Simulation summary

GGA-PBE gives Ga₂AlN₃ (space group P3m1) (+2% isotropic strain within the (0001) plane) a me* of 0.18 m0.